Simulation summary

compound; space group; case; functional; remark; result
TaWSSe₃; P3m1; Cuᵢ[0] defect, 24-atom cell, from the pure elements; PBE+D3(BJ); -; defect formation energy 0.59 eV
W₂MoTaN₄ (tungsten molybdenum tantalum nitride); P3m1; (11-20)-oriented surface, 5.8 Å film; GGA-PBEsol; doubtful: it includes the strain energy of another functional's geometry; surface formation energy 2.76 J/m²
CoFe; P21/m; (010) surface, 12.0 Å film; GGA-PBE; -; surface formation energy 2.32 J/m²
Sn₂SiGeO₈; Pmmm; -; rigid-ion Morse (force field); -; incompressibility 251 GPa
In4AlSb5; Cm; -; r2SCAN meta-GGA; -; atomic volume 34.0 Å3/atom
Al₂PAs; Pmn2₁; Hᵢ[0] defect, 32-atom cell; GGA-PBEsol; doubtful; "total spin moment m_s of the cell 0.108 μ_B; largest on-site spin moment 0.003 μ_B"
TiSiO4; Pmn21; (100) surface, 8.4 Å film; r2SCAN meta-GGA; doubtful: it includes the strain energy of another functional's geometry; surface formation energy 1.56 J/m²
Pd-Au-Sn compound Pd₂AuSn₂; P3m1; (11-20)-oriented surface, 8.9 Å film; GGA-PBEsol; -; surface formation energy 0.95 J/m²